Computed values

ZnSe, (Li<sub>Zn</sub>–Al<sub>Zn</sub>) defect complex, charge 0, Cs symmetry, local vibrational mode: the 6th highest of 6
functional: DFT (r2SCAN)
harmonic frequency ω: 344 1/cm

a-InGaZnO<sub>4</sub> surface at a coverage of 6.9 OH/nm², band of the antisymmetric deformation of CH3 bonded to C (2 modes per cell) at the reacting site after the step O-H* + ZnEt2 → O-ZnEt* + C2H6, A<sub>cell</sub> = 1.2 nm²
functional: DFT (PBEsol)
remark: such values missed their lab check in r2SCAN+rVV10; one small patch, and a learned potential made the glass; the product may have lower forms
intensity-weighted ⟨ν̃_harm⟩: 1424 1/cm